Calculated properties

DFT-r2SCAN run on HfTi₂Au (P4/mmm) finished: ρ = 10.70 g/cm3, average nearest-neighbor distance ⟨d_NN⟩ = 2.882 Å, unit cell dimension a = 3.052 Å, unit-cell edge length c = 7.856 Å, average of the 12 shortest interatomic distances from the Ti site = 2.963 Å
DFT-r2SCAN run on KZn₂BS₃Cl₂ (R32) finished: ρ = 2.682 g/cm3, average nearest-neighbor distance ⟨d_NN⟩ = 2.173 Å, unit cell dimension a = 6.055 Å, unit-cell edge length c = 20.34 Å, mean first-shell distance at the S site = 1.808 Å
DFT-r2SCAN run on HfPbSi₂CGe₃ (Cm) finished: ρ = 6.675 g/cm3, average nearest-neighbor distance ⟨d_NN⟩ = 2.242 Å, unit cell dimension a = 13.54 Å, unit-cell edge length b = 3.944 Å, unit-cell edge length c = 6.325 Å, cell angle beta (conventional cell) = 98.31 degrees
DFT-r2SCAN run on ScCu₄Zn (F-43m) finished: ρ = 7.470 g/cm3, average nearest-neighbor distance ⟨d_NN⟩ = 2.561 Å, unit cell dimension a = 6.869 Å, average of the 16 shortest interatomic distances from the Zn site = 2.879 Å
DFT-r2SCAN run on K₄ZnBiSb (R3m) finished: ρ = 2.992 g/cm3, average nearest-neighbor distance ⟨d_NN⟩ = 3.137 Å, unit cell dimension a = 6.044 Å, unit-cell edge length c = 29.07 Å, average distance between each Sb atom and its closest neighbour = 2.476 Å, average distance between each Bi atom and its closest neighbour = 2.545 Å
DFT-PBEsol run on IrCo₂Si₃ (P4/mmm) finished: ρ = 9.653 g/cm3, average nearest-neighbor distance ⟨d_NN⟩ = 2.413 Å, unit cell dimension a = 2.804 Å, average of the 14 shortest interatomic distances from the Ir site = 2.695 Å
DFT-r2SCAN run on Ga3Sb2 (P-3m1) finished: ρ = 5.932 g/cm3, average nearest-neighbor distance ⟨d_NN⟩ = 2.847 Å, unit cell dimension a = 4.503 Å, unit-cell edge length c = 7.218 Å, mean first-shell distance at the Ga site = 2.929 Å
DFT-HSE06 run on ordered Sr₀.₂₅Ba₀.₇₅S (P4/mmm) finished: ρ = 4.122 g/cm3, average nearest-neighbor distance ⟨d_NN⟩ = 3.105 Å, unit cell dimension a = 4.475 Å, unit-cell edge length c = 12.63 Å, average of the 6 shortest interatomic distances from the Ba site = 3.172 Å